Calculated properties

compound	space group	case	method	result
tetragonal Ba₅Ca	P4/mmm	-	r2SCAN meta-GGA	lattice constant a 5.052 Å; lattice constant c 14.38 Å
rhombohedral Ti₂V₃Fe	R-3m	neutral iron-on-vanadium antisite defect, 24-atom cell, from the pure elements	DFT (PBEsol)	formation energy -0.71 eV